crystal; space group; system; functional; remark; result; observed
CuAu-ordered GaP0.5As0.5; P-4m2; -; GFN1-xTB (tight binding); -; mean atomic volume 23.2 Å3/atom; -
trigonal MoVSeTe3; P3m1; -; SOGGA; doubtful: it includes the strain energy of another functional's geometry; ΔEf -0.36 eV per atom; -
Al7N2P5; I-4m2; -; PBEsol; -; mean atomic volume 16.9 Å3/atom; -
monoclinic SbIn3S4Te2; Cm; -; r2SCAN; -; effective mass of electrons 0.84 mₑ; -
monoclinic Mg3Y2LuN3O3; C2/m; at the lattice parameters of Mg3LuSc2N3O3; SevenNet-0 (machine-learned potential); -; bulk modulus B 219 GPa; -
orthorhombic LaCuAg3Si2; Amm2; -3% (001) biaxial strain; r2SCAN; -; "lattice parameter a 4.075 angstrom; b-axis lattice constant 4.186 angstrom; lattice constant c 14.60 angstrom; density 7.763 g/cm^3; mean distance to the closest neighbouring atom 2.577 angstrom; smallest first-neighbour distance of silver 2.518 angstrom"; -
tetragonal Ta3Al; P4/mmm; -; HSE06; doubtful; avg. Fermi velocity vF 5.196 10⁵ m/s; -
orthorhombic perovskite cadmium titanium oxide; Pnma; -1.6% uniaxial deformation along [001]; PBEsol; -; "strong-absorption onset (α = 10 μm⁻¹) 2.610 eV; reflectance (589 nm) 26.52 %; index of refraction at 589 nm 3.123; extinction coefficient k at 589 nm 0.000; index of refraction at 193 nm 2.022; extinction coefficient k at 193 nm 1.227"; -
hexagonal BaPdS3; P6_3/mmc; -; PBEsol; -; ΔEf -1.00 eV per atom; -
monoclinic ordered Mg0.25Hg0.75Se; Pc; +2% uniaxial deformation along [001]; BEEF-vdW; -; mean atomic volume 30.8 Å3/atom; -
YPdAu4; F-43m; -; WC; -; mean atomic volume 18.7 Å3/atom; -
VMnFeGa; P-43m; -; PBEsol+DMFT; -; computed band gap 0.00 eV; -
monoclinic C6F4Br2; P2_1/c; -; r2SCAN+D3(BJ)-ATM; -; mean atomic volume 16.1 Å3/atom; -
cubic cesium manganese trichloride; Pm-3m; -1.5% (001) biaxial strain; PBEsol; -; "highest spin moment of any atom 4.291 Bohr magnetons; magnetocrystalline anisotropy K per atom (K > 0 for an easy axis) 0.003 meV per atom; magnetocrystalline anisotropy energy density (positive for an easy axis) 0.017 MJ/m³; orbital part of the moment on the most strongly magnetic element 0.005 Bohr magnetons; strain-induced change in total energy 2.837 meV per atom; ⟨σ∥⟩ (tension positive) -1.155 GPa"; -
orthorhombic silver dicyanamide; Pnma; -; LAK; doubtful; effective mass of electrons 0.71 mₑ; -
monoclinic ZrSnS2Se2; Cm; +1.5% (010) biaxial strain; PET-MAD-S 1.6 (machine-learned potential); -; mean atomic volume 26.0 Å3/atom; -
La4SnPTe2; P2/m; -; HSE06; -; bulk modulus B 58 GPa; -
cubic RhAg7; Fm-3m; -; PBEsol; -; "polycrystalline shear wave velocity 1.828 km s⁻¹; Debye temperature from elastic constants 242.7 K"; -
orthorhombic Pt2Cu7; Immm; -; MACE-MPA-0 (machine-learned potential); -; bulk modulus B 154 GPa; -
tetragonal CrRu4; I4/m; -; r2SCAN; -; ΔEf 0.19 eV per atom; -
triclinic C12H18Cd2Cl4N6S2; P-1; -; r2SCAN+D4; doubtful: it includes the strain energy of another functional's geometry; ΔEf -0.29 eV per atom; -
trigonal Ge4SiC; P3m1; -; rSCAN; doubtful: it includes the strain energy of another functional's geometry; ΔEf 0.43 eV per atom; -
MoWPt6Ge8; R3; -; r2SCAN; -; mean atomic volume 15.7 Å3/atom; -
monoclinic Y2Ni6AlTl3; C2/m; +3% (100) biaxial strain; PBEsol; -; "electronic density of states near the Fermi level (within about 0.4 eV) 0.854 states/eV per atom; strain-induced change in total energy 9.935 meV per atom; ⟨σ∥⟩ (tension positive) 2.949 GPa"; -
trigonal Ni2Pd4Cu3In3; P3m1; -; vdW-DF-C09; doubtful: it includes the strain energy of another functional's geometry; ΔEf -0.16 eV per atom; -
orthorhombic HfIrAg; Cmcm; -; PBEsol; -; bulk modulus B 185 GPa; -
MgCdCu3Sn; P63mc; -; HSE06; -; mean atomic volume 16.6 Å3/atom; -
zinc-blende SiGe; F-43m; -3.6% uniaxial strain along [001]; r2SCAN; -; mean atomic volume 21.0 Å3/atom; -
monoclinic TiW2TaC4; C2/m; -; MACE-MPA-0 (machine-learned potential); without LO-TO splitting; highest-frequency Γ mode without LO–TO splitting 656 cm-1; -
hexagonal indium(III) nitride; P-6m2; -; r2SCAN; -; "density 8.148 g/cm^3; mean distance to the closest neighbouring atom 2.365 angstrom; lattice parameter a 3.222 angstrom; lattice constant c 2.921 angstrom; average nearest-neighbor distance at the 6-coordinate In site 2.365 angstrom"; InN (wurtzite, P63mc): density = 6.88 g/cm³ (300 K)
Ba2SbTaO6; C2/m; -; vdW-DF3-opt1; doubtful; direction-averaged hole mass mh (harmonic mean) 0.342 mₑ; -
monoclinic PbMg2ZnSe4; Pm; -; HSE06; -; computed band gap 1.69 eV; -